* W₄C₃ [R-3m, rhombohedral], neutral W self-interstitial (Wᵢ), supercell of 28 atoms: HSE06 density of states N(E) averaged over approximately E_F ± 0.4 eV 0.351 states/eV per atom